DFT results

With PBE, we obtain for cubic NiFe (Pm-3m) a ρ of 8.200 g/cm^3, a mean NN distance of 2.470 Å, a unit cell dimension a of 2.852 Å and a shortest Ni–X distance (X any atom) of 2.470 Å. Experiment gives NiFe (tetrataenite, P4/mmm) a density of 8.28 g/cm³.